1. Ac2TiO5 (P21/c): r²SCAN shear modulus G 40 GPa, Young's modulus (Y) 107 GPa
2. Cs6Sb2Se7 (P21), (001) face: HSE06, as a correction to r2SCAN+rVV10 HSE06 ionization potential 3.92 eV, EA (HSE06, most stable surface) 1.64 eV
3. Sc2GeTe (Cmcm): r²SCAN net magnetic moment μ 0.00 μB/atom
4. Cs5Y6CuSe12 (P21/m): r2SCAN+rVV10 volume per atom 30.4 Å³/atom
5. ordered Ba0.1Ca0.9Ir2 (R-3m): r²SCAN (remark: the magnetic order is undecided) highest magnetic moment on any atom 0.28 μ_B, net magnetization 0.03 T, magnitude of the spin polarization at the Fermi level 3 %, FM stabilisation energy against the most favourable competing order 0.0 meV per magnetic atom
6. MgAl2SiO6 (R3): r2SCAN+rVV10 volume per atom 8.5 Å³/atom
7. Rb2In3Re5O20 (C2): r²SCAN bulk modulus 20 GPa
8. Ta2FeNiGe2 (P21/m): r²SCAN shear modulus G 89 GPa, Young's modulus (Y) 232 GPa
9. Ba2InSbO6 (Fm-3m): r²SCAN net magnetic moment μ 0.00 μB/atom
10. Ni8Cu3Ga4Ge4 (Amm2): r²SCAN E_form -0.20 eV/atom
11. Pd5Pb3 (Pmmn), (011) face: r²SCAN work function 4.34 eV
12. SrY2Ge2Te (Pmmn): r²SCAN volume per atom 27.3 Å³/atom
13. Cd2Ga2Te5 (C2): r2SCAN+rVV10 shear modulus G 16 GPa, Young's modulus (Y) 40 GPa
14. pyrophanite (manganese(II) titanate) (R-3): HSE06 net magnetic moment μ 0.00 μB/atom
15. L12 trinickel silicide: r²SCAN volume per atom 10.4 Å³/atom
16. Mo7Tc2Pb (P4/nmm): PBEsol net magnetic moment μ 0.00 μB/atom
17. Sc6WO12 (R-3): r²SCAN E_form -3.57 eV/atom; vs observed: formation enthalpy -6577.2 kJ/mol
18. ZrPtSi (Pnma): r²SCAN E_form -1.24 eV/atom
19. indium sulphide (Cmc21): HSE06 theoretical Eg 2.22 eV; vs observed: In2S3 (β, I41/amd): band gap 2.0 eV (direct)
20. PbAlVO5 (P31): r2SCAN+rVV10 volume per atom 14.7 Å³/atom
21. YbNiIn2 (Cmcm): PBEsol net magnetic moment μ 0.00 μB/atom
22. La2W2O9 (Pbcn), (011) surface: r²SCAN surface energy per unit area 1.09 J m⁻²
23. NbCoAl (Cmcm): PBEsol bulk modulus 197 GPa
24. In9RhTe8 (R-3): r2SCAN+rVV10 shear modulus G 16 GPa, Young's modulus (Y) 42 GPa
25. MgSnP2 (Pna21): r²SCAN E_form -0.41 eV/atom
26. holmium tin oxide (Fd-3m): HSE06 (remark: 4f levels left out) theoretical minimum direct band gap 4.59 eV, theoretical band gap in the presence of spin-orbit coupling 4.57 eV
27. thallium(I) tungstate (P-3m1), (0001) face: r2SCAN+rVV10 surface energy per unit area 0.20 J m⁻²
28. tungsten dinitride (P6422), gap: own, wavelength: 1000, thickness: 500: r2SCAN with independent particles and r2SCANh's gap polarization anisotropy of the absorption onset 0.07 eV, linear absorption coefficient at a wavelength of 1000 nm 0.00 per μm, photovoltaic efficiency limit for an absorber thickness of 500 nm 20.9 %, electronic contribution to the relative permittivity at the independent-particle level 8.07
29. V13O16 (I-43m): a learned potential, on slabs that it relaxed and DFT didn't mean surface energy γ of the equilibrium morphology (slabs relaxed by ML force field, not by DFT) 1.39 J m⁻², fractional contribution of the dominant facet family to the Wulff surface area, using MLFF-relaxed rather than DFT-relaxed slabs 79 %, flatness of the equilibrium crystal shape from slabs relaxed with a machine-learning potential rather than DFT 1, equilibrium morphology elongation (slabs optimised with an ML potential, not with DFT) 1, sphericity of the equilibrium crystal shape from slabs relaxed with a machine-learning potential rather than DFT 0.85
30. Ta11TcGe24 (Pmmm), dilute solid solution of technetium: r²SCAN dissolution energy of the dopant -0.53 eV, dopant solution enthalpy ΔH_sol at the solid solubility limit 0.07 eV, ΔV per solute atom -4.9 Å3, solute-vacancy binding energy 0.39 eV
31. Na6VO4(O2)2 (P21/m): r²SCAN bulk modulus 43 GPa
32. SrPbS2 (I41/amd): r2SCAN+rVV10 bulk modulus 57 GPa